Simulation summary

a 4-atom Ir cluster on α-cristobalite SiO2(101) with 4.9 Cl per nm² (unreacted with the surface) was studied in r²SCAN+rVV10 (remark: this method missed its lab check; a much lower form may have been missed; rests on an intact structure that is metastable against reacting with the surface; the flat form may be barely stable, or a saddle; the heaped form may be barely stable, or a saddle), where its energy of the heaped or upright form less the flat-lying form equals -1.42 eV.